At the DFT-PBE level, Sc$_{3}$InAlN$_{5}$ (I4mm, no. 107) (ε$_{biax}$ = +3% in the (110) plane) shows a calculated E$_{gap}$ of 0.35 eV. At the DFT-PBE level, SiIn (P63mc) (remark: doubtful: it includes the strain energy of another functional's geometry) shows an E − E(I-4m2) of 54.84 meV per atom. At the DFT-PBE level, Sn2Ge3 (R-3m) shows a mean atomic volume of 28.8 Å³ per atom. According to DFT-PBE, C54 titanium disilicide (Fddd, no. 70) (under 5 GPa) has an electronic density of states near the Fermi level (within about 0.2 eV) of 0.362 states/eV per atom. According to MACE-MPA-0 (machine-learned potential), CoAgAl$_{2}$ (P3m1, no. 156) has a formation energy from the elements of -0.02 eV per atom. At the DFT-PBE level, AgSb (P6$_{3}$/mmc, no. 194) shows an electronic density of states near the Fermi level (within about 0.2 eV) of 0.427 states/eV per atom and a mean carrier speed at the Fermi energy of 8.092 10⁵ m/s. According to DFT-r2SCAN, GST (Ge$_{2}$Sb$_{2}$Te$_{5}$) (Cm, no. 8) (-1.5% axial strain in the [001] direction) has a mean atomic volume of 31.5 Å³ per atom. According to DFT-PBEsol, Cu$_{4}$Cl$_{3}$Br (P3m1, no. 156) (+2.4% strain along the [1-100] axis, no transverse cell relaxation) has a ⟨d$_{NN}$⟩ of 2.312 Å, a shortest Cu–X distance (X in the first shell) of 2.264 Å and a longest Cu bond length in the first coordination shell of 2.435 Å.